formula  system  theory  remark  result
adsorbed PCl3 on the hydroxylated (-111) surface of monoclinic ZrO2, with 4.5 bridging OH groups per nm²  coverage 0.75 × 10¹⁴ cm⁻², molecular state  RPBE-D3//r2SCAN+rVV10  not checked against measurements; at best metastable, as a reacted form is lower in r2SCAN+rVV10  adsorption energy E_ads (negative = exothermic) -0.60 eV
SiH3Cl adsorbed on RhSi(011) (MnP type, b < a < c setting) with Si termination  -  rev-vdW-DF2  this method missed its lab check; some starts fell apart, so it may be short-lived  E_ads (negative if bound) -0.61 eV; formation energy referenced to gas-phase SiH4, HCl and H2 -1.37 eV
NH2 adsorbed on bare Ir(111)  coverage 0.98 per nm², intact  RPBE  the same calculation in r2SCAN+rVV10 missed its lab check  adsorption energy E_ads (negative = exothermic) -2.36 eV
SiHBr3 adsorbed on Si-terminated C54-TiSi2(111)  -  RPBE//rev-vdW-DF2  the same calculation in rev-vdW-DF2 missed its lab check; some starts fell apart, so it may be short-lived  E_ads (negative if bound) 0.25 eV; formation energy referenced to gas-phase HBr, SiH4 and H2 -1.80 eV